First-principles data

Compound & Space group & System & Theory & Remark & Result \\
\hline
AlInSc₂N₄ & P3m1 & - & WC & - & V/N 13.6 Å³/atom \\
ScInS3 & P21/m & on the lattice of ScInSe3 & r2SCAN & without LO-TO splitting & top zone-centre optical mode 352 1/cm \\